{"compound": "Mo(NH)Cl2(ad) → Mo(HCl)NCl(ad) step on the Mo/N termination of β-Mo2N(001)", "method": "harmonic transition-state theory on optB88-vdW//rev-vdW-DF2", "remark": "the same calculation in rev-vdW-DF2 missed its lab check on barriers; only an estimate, as no saddle converged", "log10 of the forward rate constant in s⁻¹ (200 °C)": -8.0, "log10 of the forward rate constant in s⁻¹ (300 °C)": -4.3, "log10 of the forward rate constant in s⁻¹ (400 °C)": -1.7, "log10 of the backward rate constant in s⁻¹ (300 °C)": 10.1}